Calculated properties

[derived from a search for surface states (r2SCAN+rVV10)] Ag2MgSn2Cl8 in P-1, no. 2 (remark: may differ on a face or cut of like energy): semilocal Eg(surface)/Eg(bulk) = 99 %
[derived from a search for surface states (r2SCAN)] Ag2MgSiSe3S in Cm, no. 8: semilocal Eg(surface)/Eg(bulk) = 100 %
[derived from a search for surface states (r2SCAN)] Be4TeS3 in Pmn2_1, no. 31 (remark: may differ on a face or cut of like energy): semilocal Eg(surface)/Eg(bulk) = 90 %
[derived from a search for surface states (r2SCAN+rVV10)] Nd3AsSe3 in P2_13, no. 198 (remark: may differ on a face or cut of like energy; 4f levels left out): semilocal Eg(surface)/Eg(bulk) = 100 %
[derived from a search for surface states (r2SCAN)] rock-salt zinc oxide in Fm-3m, no. 225: semilocal Eg(surface)/Eg(bulk) = 91 %
[derived from a search for surface states (r2SCAN)] CaAl3BO7 in P-1, no. 2: semilocal Eg(surface)/Eg(bulk) = 83 %
[derived from a search for surface states (r2SCAN)] Be2SeS in P6_3mc, no. 186: semilocal Eg(surface)/Eg(bulk) = 89 %